r2SCAN+rVV10 predicts that an isolated Cl2 molecule on unsupported graphene with a V10 pore (two fused hexagons removed) terminated by 8 H atoms, one per edge atom (physisorbed) (remark: the molecule can also react with the sheet) has a distance of its centre of mass from the sheet's mid-plane of 2.34 Å, a lateral distance of its centre of mass from the defect's centre of 0.69 Å, an acute angle between the molecule's axis and the sheet's normal of 48 degrees, a Bader charge of the molecule of -0.20 e, a shortest distance from the molecule's Cl to the sheet's C of 2.75 Å and a shortest distance from the molecule's Cl to the sheet's H of 2.54 Å.

r2SCAN+rVV10 gives a single HCl molecule on suspended single-layer h-BN containing a one-ring, six-atom vacancy with 6 singly H-terminated edge atoms (at the saddle point for passage through the sheet) a distance of its centre of mass from the sheet's mid-plane of 0.47 Å, a lateral distance of its centre of mass from the defect's centre of 0.26 Å, an acute angle between the line from the molecule's Cl to its H and the sheet's normal of 49 degrees, a Bader charge of the molecule of 0.00 e, a shortest distance from the molecule's Cl to the sheet's H of 2.19 Å and a shortest distance from the molecule's H to the sheet's H of 1.68 Å.

r2SCAN+rVV10 gives an isolated H2 molecule on defect-free, free-standing hexagonal bilayer SiO2 (at the saddle point for passage through the sheet) a distance of its centre of mass from the sheet's mid-plane of 2.32 Å, an acute angle between the molecule's axis and the sheet's normal of 3 degrees, a Bader charge of the molecule of 0.01 e, a shortest distance from the molecule's H to the sheet's O of 2.64 Å, a shortest distance from the molecule's H to the sheet's Si of 3.05 Å and a H-H bond length in the molecule of 0.738 Å.

r2SCAN+rVV10 gives one H2 molecule on free-standing monolayer 1H-MoS2 with two S vacancies, one in each face and as close as they can be (physisorbed) (remark: the molecule can also react with the sheet) a distance of its centre of mass from the sheet's mid-plane of 3.82 Å, a lateral distance of its centre of mass from the defect's centre of 0.10 Å, an acute angle between the molecule's axis and the sheet's normal of 36 degrees, a Bader charge of the molecule of -0.01 e, a shortest distance from the molecule's H to the sheet's Mo of 3.83 Å and a shortest distance from the molecule's H to the sheet's S of 3.53 Å.

r2SCAN+rVV10 predicts that one O2 molecule on free-standing monolayer 1H-WS2 with two S vacancies, one in each face and as close as they can be (physisorbed) (remark: the molecule can also react with the sheet) has a distance of its centre of mass from the sheet's mid-plane of 3.88 Å, a lateral distance of its centre of mass from the defect's centre of 0.32 Å, an acute angle between the molecule's axis and the sheet's normal of 62 degrees, a Bader charge of the molecule of -0.04 e, a shortest distance from the molecule's O to the sheet's W of 3.86 Å and a shortest distance from the molecule's O to the sheet's S of 3.50 Å.